At the DFT-HSE06 level, BaZnGa2Al (I-4m2) (-2% [001] uniaxial strain) (remark: without LO-TO splitting) shows an ω_max(Γ) of 254 1/cm.
According to AM05, Au2Sn (I4/mmm) has a N(E) within ~0.2 eV of E_F of 0.281 states/eV per atom.
At the DFT-PBEsol level, Sr3PbS4 (Pm-3m) shows a direction-averaged hole mass m_h (harmonic mean) of 0.146 m_e, a Hill shear modulus of 32.53 GPa, a polycrystalline Young's modulus (Hill) of 81.60 GPa, a largest normal-mode wavenumber at the simulation cell's Brillouin-zone center of 216.3 1/cm, a mixing enthalpy with respect to Fm-3m PbS and Fm-3m SrS of -11.06 meV/atom and a Poisson's ratio (Hill) of 0.254.
According to MS2, TaNb2Si3C6 (P3m1) has an E_f of 0.11 eV per atom.
According to r2SCAN+D4, Ba2H3Br (P-3m1) (remark: without LO-TO splitting) has an ω_max(Γ) of 912 1/cm.
At the DFT-PBEsol level, Pb3Si4Ge7 (R3m) (remark: without LO-TO splitting) shows an ω_max(Γ) of 369 1/cm.
At the DFT-HSE06 level, Rb3YCl6 (R-3) shows a volume per atom of 36.3 Å³/atom.
At the EAM (force field) level, Cu3Ag (P-6m2) (remark: without LO-TO splitting) shows an ω_max(Γ) of 239 1/cm.